| Formula | Symmetry | Case | Theory | Result |
|---|---|---|---|---|
| Sr3Rh4Zn2 | - | (001) film, about 8 Å thick (on the ordered crystal's own axes), with Ir for the outermost Rh | DFT-r2SCAN | spin polarization near EF -34.53 %; maximum spin magnetic moment on a single atom 0.438 μB |
| YCoSb2 | P4/nmm | neutral Co vacancy (VCo), 32-atom supercell, referenced to the pure elements | PET-OMat-S (machine-learned potential) | defect formation enthalpy ΔHf -0.08 eV |